| Compound | Space group | Functional | Result |
|---|---|---|---|
| AlTm2Si2 | Immm | r2SCAN meta-GGA | unscreened plasma energy of the conduction electrons 4.34 eV; minimum Drude plasma frequency over polarization directions 3.24 eV; ħω of the lowest plasmon 15.84 eV; solar absorptance of an opaque sample 48 %; daylight transmittance of a 10 nm film 23 %; width of the energy range where the principal components of Re ε differ in sign 0.00 eV |
| Mg2Ni3IrSi4 | P-4m2 | r2SCAN meta-GGA | unscreened plasma energy of the conduction electrons 4.77 eV; minimum Drude plasma frequency over polarization directions 3.30 eV; ħω of the lowest plasmon 19.05 eV; plasmonic figure of merit −ε′/ε″ at 633 nm 0.19; solar absorptance of an opaque sample 38 %; daylight transmittance of a 10 nm film 21 % |
| Zn2Pd3Sc3 | P63/mcm | r2SCAN meta-GGA | unscreened plasma energy of the conduction electrons 3.35 eV; minimum Drude plasma frequency over polarization directions 3.12 eV; ħω of the lowest plasmon 11.91 eV; plasmonic figure of merit −ε′/ε″ at 633 nm 0.67; solar absorptance of an opaque sample 36 %; daylight transmittance of a 10 nm film 36 % |
| In6ZrHf5 | Cmmm | r2SCAN meta-GGA | unscreened plasma energy of the conduction electrons 5.05 eV; minimum Drude plasma frequency over polarization directions 4.08 eV; ħω of the lowest plasmon 14.14 eV; solar absorptance of an opaque sample 47 %; daylight transmittance of a 10 nm film 27 %; width of the energy range where the principal components of Re ε differ in sign 0.00 eV |
| AlMoB4 | Immm | r2SCAN meta-GGA | unscreened plasma energy of the conduction electrons 5.48 eV; minimum Drude plasma frequency over polarization directions 4.48 eV; ħω of the lowest plasmon 22.49 eV; solar absorptance of an opaque sample 49 %; daylight transmittance of a 10 nm film 38 %; width of the energy range where the principal components of Re ε differ in sign 0.00 eV |
| ScYGe2 | Pmc21 | r2SCAN meta-GGA | unscreened plasma energy of the conduction electrons 3.61 eV; minimum Drude plasma frequency over polarization directions 2.08 eV; ħω of the lowest plasmon 15.39 eV; solar absorptance of an opaque sample 51 %; daylight transmittance of a 10 nm film 27 %; width of the energy range where the principal components of Re ε differ in sign 0.27 eV |
| CdHg2La | Fm-3m | r2SCAN meta-GGA | unscreened plasma energy of the conduction electrons 5.98 eV; ħω of the lowest plasmon 9.14 eV; plasmonic figure of merit −ε′/ε″ at 633 nm 1.1; solar absorptance of an opaque sample 32 %; daylight transmittance of a 10 nm film 40 %; avg. Im ε_inter for λ from 800 to 2500 nm 38 |
| Bi3Sr | C2/m | r2SCAN+rVV10 | unscreened plasma energy of the conduction electrons 3.07 eV; minimum Drude plasma frequency over polarization directions 1.82 eV; ħω of the lowest plasmon 12.15 eV; solar absorptance of an opaque sample 45 %; daylight transmittance of a 10 nm film 18 %; width of the energy range where the principal components of Re ε differ in sign 0.00 eV |
| Ga2NiSc | Cmcm | r2SCAN meta-GGA | unscreened plasma energy of the conduction electrons 4.16 eV; minimum Drude plasma frequency over polarization directions 3.51 eV; ħω of the lowest plasmon 14.87 eV; plasmonic figure of merit −ε′/ε″ at 633 nm 0.11; solar absorptance of an opaque sample 45 %; daylight transmittance of a 10 nm film 25 % |
| SnLa2 | I4/mmm | r2SCAN meta-GGA | unscreened plasma energy of the conduction electrons 2.06 eV; ħω of the lowest plasmon 9.60 eV; solar absorptance of an opaque sample 44 %; daylight transmittance of a 10 nm film 21 %; avg. Im ε_inter for λ from 800 to 2500 nm 35 |
| TaZnGaAl | I-4m2 | r2SCAN meta-GGA | unscreened plasma energy of the conduction electrons 4.66 eV; ħω of the lowest plasmon 17.01 eV; solar absorptance of an opaque sample 52 %; daylight transmittance of a 10 nm film 31 %; width of the energy range where the principal components of Re ε differ in sign 0.00 eV; avg. Im ε_inter for λ from 800 to 2500 nm 15 |
| Cu4Y3Ge4 | Immm | r2SCAN meta-GGA | unscreened plasma energy of the conduction electrons 3.19 eV; minimum Drude plasma frequency over polarization directions 2.55 eV; ħω of the lowest plasmon 15.59 eV; solar absorptance of an opaque sample 51 %; daylight transmittance of a 10 nm film 26 %; width of the energy range where the principal components of Re ε differ in sign 0.00 eV |